Relaxed structures from a DFT study of a Si vacancy near the interface of Al2O3 on Si(001)

They can include metastable forms and reference structures, such as a clean host or a free molecule. Learned potentials proposed many of the starting structures, and made any amorphous part.

A periodic cell (Al54H4O93Si103, charge -3, net moment 1 μB), relaxed in r2SCAN:
254
Lattice="10.8885 0 0 0 10.8885 0 0.0498 0.3116 31.9149" pbc="T T T"
O 4.133 7.176 0.067
Si 0.26 5.41 0.51
Si 8.402 2.595 0.575
Si 2.663 3.308 0.606
Si 5.213 6.03 0.557
Si 6.149 10.57 0.626
Si 10.77 0.463 0.712
Si 3.151 8.344 0.691
Si 7.91 8.993 0.904
Si 9.669 4.161 1.848
Si 1.459 7.043 1.768
Si 1.487 1.677 1.88
Si 6.916 7.089 1.867
Si 4.146 4.455 1.96
Si 4.4 9.762 2.013
Si 7.098 1.408 2.098
Si 9.601 10.005 2.227
Si 5.547 2.903 3.103
Si 8.277 5.611 3.124
Si 2.874 0.232 3.179
Si 0.101 8.363 3.167
Si 10.783 2.689 3.347
Si 2.712 5.702 3.305
Si 5.684 8.413 3.419
Si 8.913 0.811 4.003
Si 1.335 4.202 4.54
Si 6.881 4.248 4.504
Si 9.6 6.987 4.538
Si 1.47 9.714 4.528
Si 4.196 1.583 4.561
Si 4.178 7.032 4.62
Si 7.114 9.877 4.638
Si 10.768 0.14 5.678
Si 8.198 2.685 5.694
Si 5.522 0.157 5.933
Si 2.744 2.88 5.896
Si 0.026 5.577 5.912
Si 5.507 5.583 5.897
Si 2.785 8.353 5.941
Si 8.238 8.309 5.965
Si 1.301 1.456 7.145
Si 9.514 4.123 7.156
Si 6.858 1.543 7.276
Si 4.127 4.229 7.253
Si 6.859 6.926 7.284
Si 1.404 6.958 7.27
Si 4.132 9.699 7.297
Si 9.643 9.671 7.259
Si 2.694 0.149 8.589
Si 8.242 0.141 8.604
Si 0.013 2.836 8.576
Si 5.474 2.88 8.632
Si 8.217 5.519 8.592
Si 2.781 5.591 8.622
Si 0.058 8.317 8.648
Si 5.496 8.308 8.641
Si 4.085 1.502 9.946
Si 1.387 4.209 9.944
Si 9.57 1.495 10.02
Si 6.848 4.218 10.005
Si 4.14 6.937 10.017
Si 9.563 6.94 9.957
Si 1.396 9.67 10.031
Si 6.881 9.669 9.984
Si 5.503 0.172 11.293
Si 2.73 2.838 11.321
Si 0.039 5.593 11.303
Si 0.027 0.13 11.419
Si 8.172 2.842 11.384
Si 5.54 5.601 11.389
Si 2.762 8.29 11.369
Si 8.221 8.293 11.368
Si 4.154 4.164 12.643
Si 4.185 9.679 12.63
Si 9.535 4.276 12.661
Si 1.374 6.919 12.727
Si 1.396 1.512 12.767
Si 6.813 1.473 12.785
Si 6.908 6.956 12.808
Si 9.521 9.661 12.8
Si 10.838 2.932 14.014
Si 2.816 5.51 13.959
Si 2.855 10.989 14.016
Si 5.444 2.849 14.13
Si 10.882 8.262 14.122
Si 5.532 8.411 14.06
Si 8.138 0.141 14.229
Si 8.273 5.562 14.186
Si 4.155 6.955 15.224
Si 1.436 4.18 15.327
Si 1.45 9.656 15.33
Si 4.092 1.464 15.538
Si 9.49 1.653 15.492
Si 6.832 4.178 15.508
Si 9.596 6.935 15.653
Si 6.76 9.677 15.689
Si 0.461 0.59 16.367
Si 2.138 2.272 16.528
Si 5.694 5.891 16.614
Si 2.679 8.119 16.582
Si 0.52 5.799 16.72
Si 7.952 2.71 17.026
Si 7.965 8.091 17.001
Si 5.583 0.421 17.07
O 1.579 7.004 17.146
O 6.84 6.899 17.289
O 6.956 1.371 17.517
H 4.904 5.346 17.739
H 0.153 0.298 17.805
O 3.58 8.694 17.79
O 2.147 2.354 18.207
O 0.429 5.041 18.183
O 8.5 8.734 18.388
O 8.285 3.317 18.473
O 5.18 0.37 18.73
Al 1.585 0.839 19.243
Al 1.02 3.61 19.222
O 1.477 10.012 19.3
Al 6.999 0.87 19.399
Al 3.708 8.248 19.448
O 8.761 0.582 19.606
O 2.456 4.639 19.634
O 5.406 7.583 19.634
O 0.321 2.031 19.691
Al 1.128 6.029 19.738
O 5.365 4.681 19.85
O 7.899 5.573 19.881
Al 8.626 9.601 19.929
O 2.227 7.451 20.004
Al 7.647 3.737 20.149
Al 6.235 6.119 20.064
O 10.668 7.193 20.1
O 6.57 2.278 20.328
O 6.892 10.136 20.317
Al 4.41 0.211 20.411
Al 0.836 8.761 20.365
O 2.862 1.053 20.49
O 0.198 4.673 20.544
Al 9.813 1.563 20.635
Al 3.863 4.4 20.609
Al 9.115 6.58 20.725
O 4.257 9.398 20.685
O 10.145 9.601 20.817
Al 5.992 8.705 20.972
O 8.067 8.066 21.099
O 9.062 3.094 21.18
O 4.103 3.002 21.666
O 6.105 6.568 21.817
O 5.221 0.709 21.924
Al 2.733 1.904 22.046
O 3.394 5.468 22.04
O 10.574 0.896 22.058
Al 5.834 2.484 22.095
O 6.924 4.028 22.083
O 1.349 9.172 22.13
Al 10.464 4.381 22.157
O 9.084 5.648 22.262
O 1.474 3.144 22.351
Al 10.604 9.999 22.533
O 6.186 9.112 22.738
Al 4.651 6.426 22.781
O 7.364 1.638 22.917
Al 8.189 8.4 22.903
Al 6.656 10.904 22.907
Al 8.314 3.098 22.997
Al 2.175 4.618 23.032
Al 7.209 5.545 23.137
O 0.719 5.582 23.072
O 9.979 8.263 23.199
O 8.334 10.176 23.248
O 2.089 0.884 23.311
O 3.968 7.923 23.266
Al 2.412 8.722 23.418
O 10.055 3.128 23.474
Al 0.37 1.738 23.562
O 5.336 2.74 24.013
O 5.478 5.54 24.022
Al 10.889 6.952 23.978
O 7.622 7.132 23.997
Al 4.957 9.165 24.282
O 10.695 10.798 24.261
O 7.953 4.328 24.351
O 2.995 4.052 24.456
O 5.755 10.803 24.51
O 1.457 7.81 24.603
O 3.204 9.763 24.654
Al 4.744 4.193 24.788
Al 9.076 10.479 24.855
Al 2.156 0.403 25.074
Al 5.099 1.405 25.106
O 1.019 2 25.333
O 10.237 6.125 25.381
O 3.452 1.504 25.595
Al 8.849 5.064 25.645
Al 7.34 7.677 25.694
O 5.635 8.268 25.678
O 8.501 9.048 25.717
Al 2.299 3.107 25.916
O 8.506 0.625 26.181
Al 1.942 8.369 26.259
O 1.438 10.166 26.439
O 1.811 4.893 26.513
O 7.69 6.093 26.489
O 5.843 2.002 26.615
O 4.498 4.393 26.558
O 9.865 4.255 26.892
O 3.401 7.389 26.881
Al 0.29 5.682 26.965
Al 7.339 1.377 27.226
Al 3.282 5.618 27.206
O 0.712 7.481 27.19
Al 8.2 9.75 27.395
Al 5.125 8.107 27.484
O 2.853 2.776 27.638
Al 4.702 2.859 27.743
O 7.199 8.288 27.671
Al 0.423 10.861 27.759
O 9.924 9.728 27.953
Al 9.682 2.988 28.057
O 7.961 2.666 28.204
Al 7.559 6.599 28.219
O 5.623 6.553 28.343
O 7.059 10.89 28.262
O 10.578 1.502 28.368
Al 10.611 8.137 28.51
O 4.711 9.439 28.473
O 9.342 6.964 28.628
O 0.514 5.353 28.8
O 4.452 1.364 28.915
O 1.814 10.999 28.918
Al 2.703 1.623 28.953
O 5.587 3.793 29.003
O 3.256 5.252 29.031
Al 5.475 10.773 29.248
O 7.939 5.212 29.308
Al 4.989 5.402 29.504
Al 7.259 3.628 29.574
O 9.948 3.552 29.718
Al 1.75 4.537 29.747
Al 9.746 5.462 29.654
O 0.662 8.611 29.819
O 1.622 2.72 29.919
Al 10.832 2.044 30.214
Al 1.463 9.979 30.365
O 5.881 10.969 30.936
O 0.405 0.403 31.03
O 5.612 5.594 31.078
O 7.563 3.118 31.163
O 10.28 6.107 31.169
H 3.541 3.095 31.393
O 2.73 9.669 31.439
H 8.573 9.038 31.473
O 1.621 4.731 31.62
O 9.815 1.976 31.868

A periodic cell (Al54H4O93Si103), relaxed in r2SCAN:
254
Lattice="10.8885 0 0 0 10.8885 0 0.0498 0.3116 31.9149" pbc="T T T"
O 9.713 1.672 0.01
O 4.002 7.019 0.108
H 2.661 1.909 0.241
O 1.246 4.05 0.232
Si 5.037 5.82 0.536
Si 5.974 10.418 0.484
Si 7.642 8.674 0.579
Si 8.425 2.608 0.686
Si 0.165 5.262 0.651
Si 3.037 8.223 0.667
Si 10.628 0.439 0.771
Si 2.174 3.006 1.133
Si 6.849 1.313 1.839
Si 6.734 6.909 1.83
Si 1.373 6.97 1.774
Si 9.424 9.588 1.79
Si 3.993 4.228 1.96
Si 4.241 9.685 1.97
Si 9.734 4.176 2.233
Si 0.888 1.521 2.536
Si 5.465 2.796 3.139
Si 10.88 8.279 3.143
Si 8.167 5.6 3.216
Si 2.713 0.105 3.259
Si 8.225 0.073 3.281
Si 2.672 5.662 3.278
Si 5.501 8.272 3.352
Si 9.859 1.419 4.327
Si 1.096 4.302 4.372
Si 6.846 4.157 4.518
Si 4.062 1.518 4.561
Si 4.112 6.913 4.646
Si 9.49 7 4.579
Si 1.407 9.555 4.575
Si 6.843 9.659 4.669
Si 8.375 2.828 5.749
Si 2.573 2.894 5.778
Si 0.065 0.06 5.908
Si 5.45 0.171 5.944
Si 5.48 5.502 5.921
Si 10.87 5.639 5.924
Si 2.766 8.264 5.981
Si 8.179 8.309 6.006
Si 6.929 1.517 7.2
Si 4.022 4.192 7.204
Si 1.375 1.483 7.254
Si 9.555 4.215 7.257
Si 1.386 6.936 7.322
Si 6.813 6.895 7.303
Si 4.107 9.67 7.308
Si 9.569 9.667 7.313
Si 5.474 2.866 8.543
Si 2.739 0.139 8.647
Si 8.213 0.147 8.648
Si 0.014 2.843 8.631
Si 2.754 5.555 8.647
Si 8.193 5.554 8.648
Si 0.037 8.315 8.665
Si 5.465 8.286 8.657
Si 4.143 1.497 9.949
Si 9.552 1.501 10.046
Si 1.386 4.198 9.993
Si 6.806 4.21 9.987
Si 4.112 6.919 10.028
Si 9.556 6.952 9.997
Si 1.379 9.673 10.044
Si 6.856 9.653 9.998
Si 5.511 0.163 11.321
Si 2.76 2.826 11.326
Si 0.033 5.593 11.332
Si 10.903 0.131 11.435
Si 8.145 2.85 11.386
Si 5.521 5.593 11.397
Si 2.742 8.284 11.379
Si 8.207 8.3 11.392
Si 4.17 9.674 12.637
Si 4.151 4.161 12.66
Si 9.517 4.278 12.67
Si 1.367 6.919 12.748
Si 1.408 1.505 12.762
Si 6.817 1.471 12.8
Si 6.895 6.951 12.814
Si 9.513 9.664 12.817
Si 10.837 2.928 14.015
Si 2.811 5.507 13.98
Si 2.848 10.979 14.034
Si 5.441 2.85 14.141
Si 10.87 8.263 14.144
Si 5.522 8.411 14.07
Si 8.265 5.563 14.203
Si 8.142 11.024 14.244
Si 4.144 6.96 15.235
Si 1.428 4.18 15.34
Si 1.431 9.663 15.349
Si 4.094 1.46 15.541
Si 9.496 1.646 15.493
Si 6.819 4.186 15.515
Si 9.591 6.932 15.671
Si 6.76 9.673 15.697
Si 0.453 0.593 16.401
Si 2.151 2.274 16.555
Si 5.682 5.896 16.63
Si 2.673 8.129 16.6
Si 0.516 5.795 16.749
Si 7.954 2.725 17.027
Si 7.968 8.095 17.021
Si 5.592 0.426 17.087
O 1.573 7.007 17.147
O 6.845 6.897 17.279
O 6.969 1.377 17.501
H 4.886 5.355 17.749
H 0.141 0.308 17.831
O 3.598 8.709 17.779
O 2.2 2.355 18.22
O 0.439 5.035 18.202
O 8.511 8.751 18.392
O 8.286 3.351 18.457
O 5.196 0.377 18.728
Al 1.08 3.631 19.243
Al 1.629 0.859 19.285
O 1.518 10.035 19.282
Al 7.033 0.892 19.404
Al 3.751 8.274 19.443
O 8.796 0.615 19.6
O 2.522 4.674 19.585
O 5.455 7.629 19.586
O 0.358 2.058 19.681
Al 1.181 6.054 19.747
O 5.438 4.707 19.827
O 7.94 5.623 19.858
Al 8.66 9.639 19.931
Al 6.276 6.168 20.026
O 2.269 7.479 19.997
Al 7.647 3.784 20.138
O 10.71 7.212 20.091
O 6.597 2.302 20.316
O 6.919 10.171 20.318
Al 4.451 0.21 20.421
Al 0.878 8.787 20.36
O 2.908 1.061 20.51
Al 9.846 1.606 20.629
Al 3.922 4.436 20.577
O 0.308 4.684 20.583
Al 9.14 6.641 20.705
O 4.298 9.401 20.701
O 10.188 9.634 20.807
Al 6.042 8.712 20.977
O 8.102 8.118 21.092
O 9.085 3.14 21.157
O 4.156 3.045 21.634
O 6.122 6.641 21.778
O 5.243 0.74 21.929
O 10.639 0.939 22.042
O 3.427 5.505 22.009
Al 2.838 1.912 22.067
Al 5.871 2.512 22.069
O 6.95 4.069 22.062
O 1.398 9.214 22.121
Al 10.461 4.45 22.151
O 9.104 5.699 22.234
O 1.557 3.125 22.398
Al 10.66 10.043 22.522
O 6.238 9.148 22.745
Al 4.673 6.481 22.753
O 7.385 1.681 22.913
Al 8.231 8.458 22.897
Al 6.688 10.94 22.912
Al 8.347 3.131 22.975
Al 2.196 4.659 22.993
O 0.739 5.617 23.075
Al 7.25 5.587 23.108
O 10.02 8.31 23.191
O 2.201 0.894 23.34
O 3.999 7.975 23.273
O 8.377 10.233 23.254
O 10.093 3.176 23.444
Al 2.444 8.78 23.428
Al 0.451 1.812 23.516
O 5.315 2.752 23.976
O 5.514 5.586 23.986
Al 0.037 7.003 23.975
O 7.681 7.161 23.966
O 10.768 10.839 24.25
O 7.988 4.363 24.322
Al 5.005 9.19 24.287
O 3.01 4.173 24.462
O 5.762 10.841 24.509
O 1.48 7.862 24.605
Al 4.781 4.226 24.72
O 3.226 9.769 24.74
Al 9.151 10.519 24.847
Al 2.186 0.461 25.101
Al 5.124 1.444 25.105
O 1.073 2.071 25.302
O 10.289 6.166 25.396
Al 8.904 5.063 25.622
O 5.737 8.296 25.65
O 3.489 1.592 25.697
Al 7.429 7.694 25.656
O 8.568 9.077 25.701
Al 2.346 3.166 25.867
O 8.583 0.647 26.204
Al 2.025 8.472 26.225
O 4.536 4.37 26.5
O 7.758 6.115 26.46
O 1.469 10.259 26.464
O 5.928 2.052 26.576
O 1.861 4.918 26.63
O 3.494 7.454 26.761
O 9.882 4.237 26.871
Al 0.293 5.789 26.975
Al 3.428 5.725 27.067
Al 7.396 1.405 27.224
O 0.826 7.568 27.238
Al 5.216 8.124 27.42
Al 8.247 9.777 27.365
O 2.778 2.899 27.723
Al 4.773 2.886 27.695
O 7.28 8.305 27.681
Al 0.433 10.903 27.77
O 9.956 9.764 27.952
Al 9.693 3.002 28.075
Al 7.649 6.607 28.188
O 7.068 10.898 28.22
O 7.99 2.639 28.292
O 5.69 6.56 28.274
O 10.663 1.558 28.4
O 4.697 9.442 28.366
Al 10.65 8.188 28.529
O 9.464 6.921 28.58
O 0.539 5.283 28.744
O 4.462 1.372 28.774
Al 1.937 4.231 28.816
O 3.356 5.302 28.842
Al 2.737 1.575 28.963
O 5.644 3.781 28.991
O 1.812 10.982 28.974
Al 5.467 10.765 29.113
O 7.992 5.24 29.304
Al 5.032 5.41 29.415
Al 7.315 3.67 29.636
O 9.959 3.549 29.748
Al 9.832 5.435 29.682
O 1.731 2.766 29.903
O 0.477 8.697 29.968
Al 0.055 2.15 30.264
Al 1.416 10.007 30.428
O 5.708 10.946 30.829
O 5.537 5.517 31.038
H 8.061 8.611 31.094
O 0.544 0.547 31.184
O 7.639 3.365 31.304
O 10.218 5.957 31.289
O 2.718 9.564 31.404

A periodic cell (Al54H4O93Si103, charge -4), relaxed in r2SCAN:
254
Lattice="10.8885 0 0 0 10.8885 0 0.0498 0.3116 31.9149" pbc="T T T"
H 2.886 2.061 0.081
O 3.982 6.996 0.115
O 1.27 4.034 0.201
Si 5.956 10.397 0.506
Si 8.318 2.573 0.593
Si 5.047 5.828 0.577
Si 7.674 8.718 0.635
Si 0.093 5.118 0.733
Si 2.991 8.151 0.75
Si 10.68 0.433 0.786
Si 2.275 3.01 1.07
Si 6.85 1.282 1.854
Si 1.328 6.862 1.866
Si 6.749 6.938 1.854
Si 9.445 9.661 1.865
Si 4.018 4.248 2.018
Si 4.253 9.644 1.991
Si 9.483 3.92 2.16
Si 1.055 1.507 2.436
Si 5.507 2.808 3.167
Si 8.169 5.576 3.163
Si 0.016 8.303 3.182
Si 2.793 0.127 3.251
Si 8.352 0.264 3.362
Si 2.642 5.569 3.399
Si 5.546 8.299 3.387
Si 10.049 1.987 4.079
Si 4.139 1.518 4.608
Si 1.216 4.07 4.574
Si 6.841 4.225 4.555
Si 9.553 6.938 4.569
Si 1.414 9.652 4.585
Si 4.094 6.945 4.66
Si 6.955 9.711 4.654
Si 0.068 0.312 5.759
Si 8.387 2.909 5.757
Si 2.765 2.919 5.943
Si 0.083 5.605 5.945
Si 5.542 0.177 5.966
Si 5.498 5.582 5.952
Si 2.771 8.332 5.991
Si 8.273 8.327 5.992
Si 6.984 1.576 7.227
Si 9.667 9.785 7.226
Si 1.438 1.503 7.287
Si 4.155 4.233 7.314
Si 9.582 4.264 7.29
Si 1.416 6.978 7.339
Si 6.878 6.953 7.318
Si 4.154 9.704 7.326
Si 8.283 0.187 8.637
Si 0.067 2.883 8.644
Si 5.576 2.902 8.628
Si 0.084 8.41 8.646
Si 2.791 0.172 8.685
Si 2.804 5.604 8.677
Si 8.251 5.614 8.684
Si 5.518 8.327 8.677
Si 4.192 1.544 9.989
Si 1.428 4.244 10.018
Si 6.893 4.253 10.045
Si 9.607 7.041 10.003
Si 6.917 9.703 10.005
Si 9.612 1.537 10.064
Si 4.166 6.959 10.057
Si 1.431 9.71 10.076
Si 5.57 0.206 11.338
Si 2.79 2.866 11.348
Si 0.08 5.656 11.335
Si 8.215 2.881 11.421
Si 5.575 5.632 11.42
Si 2.789 8.314 11.402
Si 8.255 8.355 11.41
Si 0.074 0.179 11.458
Si 4.225 9.71 12.647
Si 4.193 4.199 12.675
Si 9.574 4.329 12.685
Si 6.867 1.512 12.831
Si 1.451 1.553 12.805
Si 1.412 6.957 12.777
Si 6.947 6.993 12.836
Si 9.563 9.715 12.839
Si 10.894 2.984 14.014
Si 2.85 5.54 13.979
Si 2.898 11.018 14.025
Si 5.483 2.877 14.149
Si 0.029 8.306 14.145
Si 5.566 8.441 14.069
Si 8.307 5.609 14.201
Si 8.19 0.194 14.268
Si 4.187 6.992 15.237
Si 1.48 4.213 15.349
Si 1.495 9.689 15.346
Si 4.128 1.492 15.541
Si 9.543 1.717 15.506
Si 6.869 4.219 15.511
Si 9.629 6.977 15.672
Si 6.798 9.71 15.692
Si 0.512 0.632 16.363
Si 2.177 2.298 16.5
Si 5.734 5.934 16.607
Si 2.707 8.146 16.584
Si 0.556 5.844 16.709
Si 5.632 0.455 17.029
Si 7.988 2.756 17.002
Si 7.988 8.12 17.004
O 1.618 7.035 17.204
O 6.867 6.928 17.343
O 6.998 1.412 17.514
H 4.934 5.385 17.724
H 0.171 0.323 17.797
O 3.604 8.746 17.789
O 2.206 2.404 18.194
O 0.435 5.084 18.184
O 8.515 8.768 18.404
O 8.305 3.354 18.465
O 5.241 0.391 18.716
Al 1.621 0.875 19.177
Al 1.089 3.646 19.167
O 1.509 10.047 19.309
Al 7.031 0.913 19.361
Al 3.722 8.303 19.438
O 8.796 0.626 19.598
O 2.522 4.702 19.566
O 5.422 7.636 19.624
O 0.37 2.077 19.67
Al 1.168 6.073 19.684
O 5.45 4.704 19.829
O 7.938 5.627 19.854
Al 8.657 9.66 19.919
Al 6.276 6.179 19.995
O 2.257 7.494 20.02
Al 7.644 3.788 20.103
O 10.7 7.228 20.086
O 6.601 2.305 20.315
Al 4.45 0.243 20.364
Al 0.866 8.794 20.353
O 6.929 10.202 20.353
O 2.9 1.078 20.452
Al 3.918 4.441 20.543
Al 9.856 1.623 20.599
O 0.308 4.699 20.553
Al 9.131 6.654 20.682
O 4.287 9.439 20.688
O 10.171 9.635 20.818
Al 6.021 8.752 20.954
O 8.084 8.117 21.088
O 9.085 3.154 21.151
O 4.14 3.051 21.612
O 6.132 6.598 21.78
O 5.22 0.751 21.909
O 10.606 0.95 22.044
Al 2.82 1.903 22.013
Al 5.86 2.512 22.044
O 3.423 5.501 21.992
O 6.943 4.059 22.063
Al 10.44 4.453 22.103
O 1.379 9.214 22.126
O 9.095 5.712 22.221
O 1.537 3.117 22.364
Al 10.65 10.049 22.515
Al 4.671 6.47 22.733
O 6.209 9.141 22.734
O 7.374 1.676 22.907
Al 8.216 8.445 22.884
Al 6.67 10.938 22.878
Al 8.337 3.127 22.957
Al 2.181 4.652 22.951
O 0.726 5.611 23.054
Al 7.234 5.583 23.085
O 10.001 8.304 23.192
O 8.353 10.219 23.248
O 2.185 0.905 23.312
O 3.983 7.959 23.262
O 10.083 3.196 23.427
Al 2.428 8.763 23.417
Al 0.451 1.848 23.477
O 5.291 2.742 23.961
O 5.49 5.579 23.986
Al 10.907 6.987 23.955
O 7.658 7.154 23.961
O 10.767 10.809 24.246
O 7.969 4.357 24.311
Al 4.985 9.185 24.266
O 2.985 4.145 24.419
O 5.734 10.837 24.484
O 1.465 7.843 24.593
Al 4.744 4.215 24.697
O 3.203 9.77 24.711
Al 9.142 10.493 24.832
Al 2.134 0.454 25.075
Al 5.076 1.431 25.081
O 1.044 2.078 25.267
O 10.258 6.159 25.374
Al 8.883 5.053 25.61
O 5.71 8.286 25.637
O 3.444 1.583 25.688
Al 7.404 7.678 25.653
O 8.545 9.058 25.692
Al 2.313 3.175 25.854
O 8.544 0.628 26.159
Al 1.988 8.449 26.221
O 4.483 4.351 26.474
O 7.736 6.098 26.458
O 1.445 10.235 26.456
O 5.876 2.03 26.554
O 1.839 4.932 26.55
O 9.888 4.222 26.836
O 3.463 7.441 26.762
Al 0.275 5.75 26.951
Al 3.385 5.706 27.068
Al 7.361 1.391 27.173
O 0.783 7.536 27.206
Al 5.189 8.112 27.413
Al 8.217 9.767 27.354
O 2.726 2.906 27.729
Al 4.718 2.868 27.675
O 7.256 8.286 27.665
Al 0.429 10.857 27.803
O 9.923 9.735 27.928
Al 9.699 2.972 28.038
O 7.976 2.662 28.17
Al 7.622 6.587 28.195
O 7.045 10.898 28.196
O 5.656 6.552 28.274
O 4.687 9.452 28.331
O 10.646 1.522 28.354
Al 10.615 8.156 28.504
O 9.43 6.895 28.592
O 0.522 5.264 28.721
O 4.424 1.367 28.76
O 3.321 5.289 28.843
O 5.601 3.788 28.931
Al 1.905 4.213 28.907
Al 2.696 1.562 28.975
O 1.824 10.944 28.971
Al 5.444 10.761 29.127
O 7.958 5.214 29.299
Al 5.004 5.404 29.438
Al 7.274 3.629 29.546
O 9.935 3.525 29.7
Al 9.809 5.403 29.71
O 1.673 2.73 29.908
O 0.501 8.681 29.889
Al 10.874 2.129 30.324
Al 1.401 9.979 30.454
O 5.675 10.905 30.828
O 0.495 0.506 31.121
O 7.548 3.098 31.125
O 5.514 5.505 31.051
H 8.114 8.658 31.145
O 10.221 5.879 31.313
O 2.638 9.489 31.477
O 9.782 1.982 31.907
